First-principles data

With r²SCAN, we obtain for MgAg4Ga3 in C2/m a ΔH$_f$ of 0.0 eV per atom.
With r²SCAN, we obtain for Zr$_2$Mn$_3$Ir in R$\bar{3}$m a ΔH$_f$ of -0.5 eV per atom.
Calculations on CaAgAu$_4$In$_2$ in R$\bar{3}$m with r²SCAN yield a ΔH$_f$ of -0.4 eV per atom.
Calculations on Ba2Cu2TeSeF2 in P4mm with r²SCAN yield a ΔH$_f$ of -2.2 eV per atom.
With r²SCAN, we obtain for TaCrAlC in P63mc a ΔH$_f$ of -0.3 eV per atom.
Calculations on MoAl$_3$ in C2/m with r²SCAN yield a ΔH$_f$ of -0.4 eV per atom.
Calculations on Zr9W4B in P63/mmc with r²SCAN yield a ΔH$_f$ of -0.1 eV per atom.
With r²SCAN+U+rVV10, we obtain for CoU$_2$F$_{10}$·8H$_2$O in P2$_1$/c a ΔH$_f$ of -2.0 eV per atom.
Calculations on Ti3PdO in Pm-3m with r²SCAN yield a ΔH$_f$ of -1.4 eV per atom.
With r²SCAN, we obtain for Sc$_2$Ni$_2$Sn in Cmmm a ΔH$_f$ of -0.6 eV per atom.
Calculations on Sc$_6$MnRh$_5$ in Immm with r²SCAN yield a ΔH$_f$ of -0.9 eV per atom.
With r²SCAN, we obtain for BaSr$_4$In in P4/mmm a ΔH$_f$ of -0.2 eV per atom.
Calculations on Bi2InTaO7 in Imma with r²SCAN yield a ΔH$_f$ of -2.0 eV per atom.
Calculations on Ba$_5$Ca$_7$ in Pmm2 with r²SCAN yield a ΔH$_f$ of 0.0 eV per atom.
Calculations on PtAuTe$_3$ in P2$_1$/m with r²SCAN+rVV10 yield a ΔH$_f$ of -0.2 eV per atom.
Calculations on La$_3$PdSi$_3$ in C2/m with r²SCAN yield a ΔH$_f$ of -0.9 eV per atom.
With r²SCAN+rVV10, we obtain for TlErP$_2$Se$_6$ in P2$_1$ a ΔH$_f$ of -0.7 eV per atom.
With r²SCAN, we obtain for InVO4 in Pnc2 a ΔH$_f$ of -2.2 eV per atom.
With r²SCAN+rVV10, we obtain for Ba$_2$SrPbS$_4$ in Imma a ΔH$_f$ of -2.0 eV per atom.
With r²SCAN, we obtain for HfCoP in P21/m a ΔH$_f$ of -1.1 eV per atom.
Calculations on K$_2$Au$_2$ThTe$_4$ in C2/m with r²SCAN+rVV10 yield a ΔH$_f$ of -1.0 eV per atom.
With r²SCAN, we obtain for Ca5Mg2Ni2 in Cmce a ΔH$_f$ of 0.0 eV per atom.
With r²SCAN+rVV10, we obtain for Tl2PdBrCl3 in Amm2 a ΔH$_f$ of -0.9 eV per atom.
Calculations on Lu$_2$OsAg in Fm$\bar{3}$m with r²SCAN yield a ΔH$_f$ of -0.4 eV per atom.